PBEsol gives off-center substitutional Cl at the Zr site in Zr<sub>4</sub>Al<sub>3</sub> (space group P6/mmm) (Zr site, Wyckoff 2e) (remark: not checked against measurements) a ΔE<sub>f</sub> relative to the most stable Cl site (Zr-rich limit set by E<sub>f</sub> = 0 for a native defect) of 1.76 eV, a ΔE<sub>f</sub> relative to the most stable Cl site (Al-rich limit set by E<sub>f</sub> = 0 for a native defect) of 0.00 eV and a formation energy above that of the most favorable Cl site, for chemical potentials at the middle of their allowed range of 0.37 eV.
PBEsol predicts that a Cl-for-Al substitution in RuAl (space group Pm-3m) (remark: not checked against measurements) has a ΔE<sub>f</sub> relative to the most stable Cl site (Ru-rich limit set by E<sub>f</sub> = 0 for a native defect) of 0.00 eV, a ΔE<sub>f</sub> relative to the most stable Cl site (Al-rich limit set by E<sub>f</sub> = 0 for a native defect) of 1.44 eV and a formation energy above that of the most favorable Cl site, for chemical potentials at the middle of their allowed range of 0.30 eV.
RPBE predicts that off-center Cl on Mo's site in Al5Mo (space group R-3c) (remark: not checked against measurements) has a ΔE<sub>f</sub> relative to the most stable Cl site (Al-rich limit set by E<sub>f</sub> = 0 for a native defect) of 0.00 eV, a ΔE<sub>f</sub> relative to the most stable Cl site (Mo-rich limit set by E<sub>f</sub> = 0 for a native defect) of 1.95 eV and a formation energy above that of the most favorable Cl site, for chemical potentials at the middle of their allowed range of 0.47 eV.
r2SCAN gives Cl on W's site in W (space group Im-3m) (remark: not checked against measurements) a relative formation energy of Cl (most stable site = 0) of 0.00 eV.
PBEsol predicts that off-center Cl on Mo's site in MoSi2 (space group I4/mmm) (remark: not checked against measurements) has a ΔE<sub>f</sub> relative to the most stable Cl site (Mo-rich limit set by E<sub>f</sub> = 0 for a native defect) of 6.26 eV, a ΔE<sub>f</sub> relative to the most stable Cl site (Si-rich limit set by E<sub>f</sub> = 0 for a native defect) of 0.00 eV and a formation energy above that of the most favorable Cl site, for chemical potentials at the middle of their allowed range of 1.95 eV.
RPBE predicts that off-center substitutional Cl at the W site in WSi<sub>2</sub> (space group I4/mmm) (remark: not checked against measurements) has a ΔE<sub>f</sub> relative to the most stable Cl site (W-rich limit set by E<sub>f</sub> = 0 for a native defect) of 5.30 eV, a ΔE<sub>f</sub> relative to the most stable Cl site (Si-rich limit set by E<sub>f</sub> = 0 for a native defect) of 0.00 eV and a formation energy above that of the most favorable Cl site, for chemical potentials at the middle of their allowed range of 1.66 eV.
r2SCAN gives off-center substitutional Cl at the Rh site in RhSi (space group P2<sub>1</sub>3) (remark: not checked against measurements) a ΔE<sub>f</sub> relative to the most stable Cl site (Rh-rich limit set by E<sub>f</sub> = 0 for a native defect) of 3.57 eV, a ΔE<sub>f</sub> relative to the most stable Cl site (Si-rich limit set by E<sub>f</sub> = 0 for a native defect) of 0.00 eV and a formation energy above that of the most favorable Cl site, for chemical potentials at the middle of their allowed range of 1.38 eV.
r2SCAN predicts that off-center substitutional Cl at the Au site in AuAl (space group P2<sub>1</sub>/m) (2e Au sublattice, 1st-neighbour Al at 2.59 Å, β = 92°) (remark: not checked against measurements) has a ΔE<sub>f</sub> relative to the most stable Cl site (Au-rich limit set by E<sub>f</sub> = 0 for a native defect) of 0.17 eV, a ΔE<sub>f</sub> relative to the most stable Cl site (Al-rich limit set by E<sub>f</sub> = 0 for a native defect) of 0.17 eV and a formation energy above that of the most favorable Cl site, for chemical potentials at the middle of their allowed range of 0.17 eV.
RPBE predicts that interstitial Cl in RhAl (space group Pm-3m) (remark: not checked against measurements; may not be converged with the cell's size) has a ΔE<sub>f</sub> relative to the most stable Cl site (Rh-rich limit set by E<sub>f</sub> = 0 for a native defect) of 3.90 eV, a ΔE<sub>f</sub> relative to the most stable Cl site (Al-rich limit set by E<sub>f</sub> = 0 for a native defect) of 3.88 eV and a formation energy above that of the most favorable Cl site, for chemical potentials at the middle of their allowed range of 3.14 eV.
r2SCAN gives a Cl-for-Ca substitution in Al<sub>4</sub>Ca (space group I4/mmm) (remark: not checked against measurements) a ΔE<sub>f</sub> relative to the most stable Cl site (Al-rich limit set by E<sub>f</sub> = 0 for a native defect) of 0.00 eV, a ΔE<sub>f</sub> relative to the most stable Cl site (Ca-rich limit set by E<sub>f</sub> = 0 for a native defect) of 2.93 eV and a formation energy above that of the most favorable Cl site, for chemical potentials at the middle of their allowed range of 1.13 eV.
PBEsol gives Cl on Lu's site in Al3Lu (space group Pm-3m) (remark: not checked against measurements) a ΔE<sub>f</sub> relative to the most stable Cl site (Al-rich limit set by E<sub>f</sub> = 0 for a native defect) of 0.00 eV, a ΔE<sub>f</sub> relative to the most stable Cl site (Lu-rich limit set by E<sub>f</sub> = 0 for a native defect) of 2.97 eV and a formation energy above that of the most favorable Cl site, for chemical potentials at the middle of their allowed range of 1.12 eV.
PBEsol gives off-center substitutional Cl at the Cu site in CuAl (space group C2/m) (Cu 4i site having Al as its 1NN at 2.49 Å, cell setting with β = 125°) (remark: not checked against measurements; a host atom left its site as it relaxed) a ΔE<sub>f</sub> relative to the most stable Cl site (Cu-rich limit set by E<sub>f</sub> = 0 for a native defect) of 0.43 eV, a ΔE<sub>f</sub> relative to the most stable Cl site (Al-rich limit set by E<sub>f</sub> = 0 for a native defect) of 0.26 eV and a formation energy above that of the most favorable Cl site, for chemical potentials at the middle of their allowed range of 0.26 eV.